Simulation summary

Compound  Symmetry  Case  Functional  Remark  Result
NaI  Fm-3m  +1% biaxial strain in the (111) plane  TPSS  -  hole mass (harmonic mean over directions) 0.816 m_e; energy relative to the unstrained cell 0.326 meV/atom; mean in-plane stress, positive in tension 0.263 GPa
sarcopside-type Ni3P2O8  -  +3% uniaxial strain along [010]  DFT-PBEsol  doubtful  hole mass (harmonic mean over directions) 1.855 m_e
Tl3AsS3  R3m  -  DFT-PBE  -  hole mass (harmonic mean over directions) 0.382 m_e
Sr2OCl2  Cmmm  at 1.5 GPa  GLLB-SC  doubtful  hole mass (harmonic mean over directions) 3.042 m_e
PbHg4S5  Imm2  +2% biaxial strain in the (100) plane  DFT (LDA)  -  hole mass (harmonic mean over directions) 2.047 m_e
ScInAlN3  P3m1  -2.25% biaxial strain in the (10-10) plane, other dimensions held  DFT (LDA)  -  hole mass (harmonic mean over directions) 0.688 m_e; mean in-plane stress, positive in tension -13.86 GPa
LiC  Immm  -  DFT-PBEsol  -  hole mass (harmonic mean over directions) 1.808 m_e
B3NP2  Imm2  +1% biaxial strain in the (100) plane  DFT-PBEsol  -  hole mass (harmonic mean over directions) 0.285 m_e; energy relative to the unstrained cell 3.222 meV/atom; mean in-plane stress, positive in tension 5.535 GPa
MgSn5O6  Cm  +2.4% uniaxial strain along [010]  DFT-r2SCAN  -  hole mass (harmonic mean over directions) 0.920 m_e; energy relative to the unstrained cell 5.447 meV/atom; uniaxial stress, positive in tension 4.326 GPa
Sn2Pt2S7Se  Cm  -1% uniaxial strain along [010]  DFT-PBE  -  hole mass (harmonic mean over directions) 0.719 m_e; energy relative to the unstrained cell 0.607 meV/atom; uniaxial stress, positive in tension -0.797 GPa
Hf2ZrSiO8  Amm2  -  mBJ  doubtful  hole mass (harmonic mean over directions) 5.069 m_e
GaAl3P3As  Cm  +2% biaxial strain in the (001) plane, other dimensions held  PBEsol+D3(BJ)  -  hole mass (harmonic mean over directions) 0.256 m_e